crystal, space group, system, functional, minimum Sn–Al interatomic distance in charge state -1 [angstrom], "off-center distance of the Sn dopant, charge state -1 [angstrom]"
GaAl3P4, P-43m, "Sn on P's site, an ordered alloy", HSE, 2.52, 0.04